Simulation summary

With rev-vdW-DF2, we obtain for an ordered monolayer of the thiol C6H5F9S (R-SH → RS* + ½ H2, R = 1H,1H,2H,2H-perfluorohexyl) on bare Cu(100) (3.16 molecules per nm², 1 per cell) (remark: without the metal adatoms that real thiolates bind) a no. of gauche bonds in tails of 0 per cell, an average number of molecule–surface bonds of 4 per molecule and an average length of the bonds between the molecule's sulfur and surface copper of 2.37 Å.